DFT results

Calculations on monoclinic Na₂S₂O₃ (P2₁/c) with r2SCAN yield a m*_DOS (electrons) of 3.8 m₀, a CB effective density of states at 300 K of 1.9e+20 cm^-3, an energy of the next conduction band above the lowest one of 0.00 eV, an effective hole mass of 17 m₀, a mh* (DOS) of 20 m₀ and an effective valence band density of states (300 K) of 2.2e+21 cm^-3.
With r2SCAN+rVV10, we obtain for tetragonal Mg₂AuGaSe₄ (I4̄2m) a m*_DOS (electrons) of 0.15 m₀, a CB effective density of states at 300 K of 1.4e+18 cm^-3, an energy of the next conduction band above the lowest one of 1.60 eV, an effective hole mass of 2.3 m₀, a mh* (DOS) of 6.1 m₀ and an effective valence band density of states (300 K) of 3.8e+20 cm^-3.
Calculations on monoclinic C₈H₁₆Au₂N₈Ni (C2/m) with r2SCAN+rVV10 yield a m*_DOS (electrons) of 0.75 m₀, a CB effective density of states at 300 K of 1.6e+19 cm^-3, a gap to the next-higher conduction band in the same spin channel of 0.98 eV, an opposite-spin CB edge relative to the overall CB minimum of 0.02 eV, an effective hole mass of 15 m₀ and a mh* (DOS) of 8.2 m₀.
With r2SCAN+U, we obtain for trigonal KCe₂I₆ (P3̄1m) a m*_DOS (electrons) of 11 m₀, a CB effective density of states at 300 K of 8.8e+20 cm^-3, a gap to the next-higher conduction band in the same spin channel of 0.00 eV, a mh* (DOS) of 15 m₀, an effective valence band density of states (300 K) of 1.5e+21 cm^-3 and a spacing between the uppermost valence band and the next one of like spin of 0.00 eV.